Simulation summary

mBJ run on cesium silver indium chloride double perovskite, +2% axial strain in the [111] direction finished: calculated band gap = 2.28 eV